Calculated properties

Q: What does HSE give for the boron-titanium pair (BMg–TiMg) in rocksalt magnesium monoxide (charge +1, spin 1, about C1 symmetry, nucleus: Mg with 5 O at 2.01 to 2.10 Å, 3.05 Å from the atom with the most spin) (remark: the isotropic part lacks core polarization)?
A: The ²⁵Mg HFC principal component Aii (smallest in magnitude) is -0.36 MHz, the intermediate-magnitude principal value of the ²⁵Mg hyperfine tensor is -0.44 MHz and the magnesium-25 hyperfine interaction along the principal axis of strongest coupling is -1.29 MHz.